Calculations on Ba2LiO2Br (R-3m) (fixed Sr2LiO2Br cell) with r2SCAN yield a lowest optical-branch frequency at the BZ center (negative for an imaginary mode) of 44.23 cm^-1, an average high-frequency dielectric constant of 3.410, a n_avg (long-wavelength limit, mean over directions) of 1.847 and a ne − no of -0.145.
With HISS, we obtain for Ni2RhAl (P4/mmm) (remark: doubtful: it relaxed to a cell whose proportions differ from the given one's by over 8%) a lowest optical-branch frequency at the BZ center (negative for an imaginary mode) of 153.7 cm^-1.
With r2SCAN+D3(BJ), we obtain for dehydroxylated pyrophyllite (Al2Si4O11) (P-1) (+1.5% uniaxial strain along [010], other dimensions held) a lowest optical-branch frequency at the BZ center (negative for an imaginary mode) of 93.71 cm^-1.
Calculations on CdSiS3 (R-3) with vdW-DF-C09 yield a lowest optical-branch frequency at the BZ center (negative for an imaginary mode) of 55.56 cm^-1.
Calculations on Mg2BN2Cl (C2/c) with PBEsol yield a lowest optical-branch frequency at the BZ center (negative for an imaginary mode) of 55.48 cm^-1, an average high-frequency dielectric constant of 3.421 and a n_avg (long-wavelength limit, mean over directions) of 1.850.
With rVV10, we obtain for Bi2STeCl2 (P3m1) (+1% strain applied along the [0001] axis) a lowest optical-branch frequency at the BZ center (negative for an imaginary mode) of 21.20 cm^-1.
With r2SCAN, we obtain for Ra2LaOsO6 (Fm-3m) (remark: not the ground state) a lowest optical-branch frequency at the BZ center (negative for an imaginary mode) of 57.43 cm^-1.
With HSE12s, we obtain for AuSnSb (P3m1) (external pressure of 6 GPa) a lowest optical-branch frequency at the BZ center (negative for an imaginary mode) of 107.4 cm^-1.
Calculations on AlB2N2P (I-4m2) (+1.5% uniaxial strain along [110]) with PBEsol yield a lowest optical-branch frequency at the BZ center (negative for an imaginary mode) of 275.7 cm^-1, a mean phonon thermal conductivity κph at a temperature of 300 K of 53.48 W/(m·K), a phonon thermal conductivity perpendicular to the c-axis at room temperature of 59.77 W/(m·K) and an isotopically pure lattice thermal conductivity κ_pure at room temperature, averaged over x, y and z of 54.84 W/(m·K).
Calculations on ZrSn2Se6 (C2/m) with rVV10 yield a lowest optical-branch frequency at the BZ center (negative for an imaginary mode) of 17.71 cm^-1.
Calculations on MgAgCu2 (I-4m2) with PET-OMAD-S (machine-learned potential) yield a lowest optical-branch frequency at the BZ center (negative for an imaginary mode) of 102.9 cm^-1.
Calculations on Ba2CaO3 (C2/c) (strained +1.2% in shear between [001] and [010]) with r2SCAN yield a lowest optical-branch frequency at the BZ center (negative for an imaginary mode) of 46.53 cm^-1, an average high-frequency dielectric constant of 3.708 and a n_avg (long-wavelength limit, mean over directions) of 1.926.